Computed values

4H-silicon carbide (P6<sub>3</sub>mc), N interstitial adjacent to interstitial C (N<sub>i</sub>–C<sub>i</sub>), 4H polytype, charge 0, spin 1/2, about C1 symmetry, nucleus: C with 1 C at 1.43 Å and 3 Si at 1.85 to 1.90 Å, 1.43 Å from the atom with the most spin by DD-PBE0 on HSE06 geometries (remark: this charge is never the stable one) -> ¹³C isotropic hyperfine parameter a<sub>iso</sub> -10.7 MHz, dipolar part of the ¹³C hyperfine interaction, (A∥ − A<sub>iso</sub>)/2 6.59 MHz, spin density integrated over the atom's Voronoi cell 0.066 electrons